With RPBE on r²SCAN geometries, we obtain for Hf in solid solution in Re (P63/mmc, hexagonal) (remark: the same calculation in r2SCAN missed its lab check on differences between solutes) an equilibrium activation enthalpy of vacancy-assisted diffusion, with its most stable site as the zero of energy of 4.23 eV.